DFT results

DFT-r2SCAN predicts that Ti3CoTe [P21/m] has a volume of 17.1 Å³/atom. r²SCAN+U gives VSi2O6 [C2/c] a field gradient Vzz (V) of 10.1 ×10²¹ V/m², a field gradient's asymmetry (V) of 0.33, a quadrupole coupling size (V) of 12.7 MHz, a highest NQR line (V) of 2.70 MHz, a field gradient Vzz (Si) of 1.89 ×10²¹ V/m² and a field gradient's asymmetry (Si) of 0.06. DFT-r2SCAN predicts that Fr3RhF7 [P4/mbm] has an other spins edge below the valence band top of 0.21 eV and an other spins edge above the conduction band bottom of 2.41 eV. DFT-r2SCAN gives FeCo7 [P4/mmm] a net magnetic moment of 1.94 μB/atom.